First-principles data

- Ba2OsO5 (Cmcm), no spin: DFT (PBE) calculated E_g 0.0 eV